With DFT-HSE06, we obtain for V_O with added F near the a-Al2O3/a-SiO2 interface (depth in a-Al2O3 = 0.6 Å, relative to interface 1) (remark: one site in one model; a lower structure may be missing; includes a wider rearrangement of the stack; an unsure charge correction; not checked against measurements) a binding energy of F relative to interstitial F at 4.7 Å into the amorphous SiO2, positive for bound, E_F at the a-Al2O3 VBM of 4.74 eV.